With r2SCAN shifted to the HSE06 gap with spin–orbit coupling, we obtain for Br4 Fr1 Tl3 in Cmmm a zero-frequency electronic refractive index of 2.06, an electronic dielectric constant of 4.23, an index of refraction at 589 nm of 2.17, a long-wavelength birefringence of 0.006, a double refraction for 589 nm light of 0.007 and an Abbe no. of 12.